Computed values

DFT (r2SCAN) predicts that WOs (space group Pmma) (no spin) has a volume per atom of 15.0 A^3/atom.

r²SCAN+rVV10 predicts that WReTe2 (space group Pm) has a volume per atom of 27.0 A^3/atom.

DFT (r2SCAN) gives Ca3AsH3 (space group Pm-3m) a volume per atom of 23.8 A^3/atom.

DFT (r2SCAN) gives BaGaO(BO3) (space group P-6) a volume per atom of 12.9 A^3/atom.

DFT (r2SCAN) gives Hf2WRe2Os (space group P4/mmm) a volume per atom of 16.6 A^3/atom.

DFT (r2SCAN) predicts that CaPdBi (space group F-43m) has a volume per atom of 25.6 A^3/atom.

DFT (r2SCAN) gives Ba2HgSbO6 (space group R-3) a volume per atom of 14.9 A^3/atom.

r²SCAN+rVV10 predicts that Ra2Ag2Pb (space group Immm) has a volume per atom of 33.2 A^3/atom.

DFT (r2SCAN) predicts that ZnBe4Se5 (space group Imm2) has a volume per atom of 18.2 A^3/atom.

DFT (r2SCAN) gives Tl2BaSnSe4 (space group I-42m) a volume per atom of 31.1 A^3/atom.

DFT (r2SCAN) gives ZnGaON (space group P3m1) a volume per atom of 11.6 A^3/atom.

DFT-PBE predicts that LuFeB2 (space group Pnma) has a volume per atom of 11.0 A^3/atom.

DFT (r2SCAN) predicts that Ba2Pt (space group Pa-3) has a volume per atom of 39.8 A^3/atom.

DFT (r2SCAN) gives Ba3Sr2Zn2Ga3Pb (space group P-6m2) a volume per atom of 30.4 A^3/atom.

r²SCAN+rVV10 predicts that NaAlTe2 (space group C2/c) has a volume per atom of 29.9 A^3/atom.

DFT (r2SCAN) gives NaTlSe (space group F-43m) a volume per atom of 27.9 A^3/atom.